Crystal & System & Theory & Remark & q_Bader(Ga) [e] & Total ligand charge from Bader analysis [e] & Δz of the Ga atom (positive outward) [Å] & Minimum bond length of the Ga atom to the surface [Å] & Number of surface bonds retained by the Ga atom \\
\hline
GaF3 (01-12) with one GaF3 unit added & added Ga atom (originally bonded to 6 F) carrying 2 NH3, surface area of 2.01 nm² per cell & r²SCAN+rVV10 & a state may be metastable & 2.04 & 0.39 & 0.58 & 1.96 & 2 \\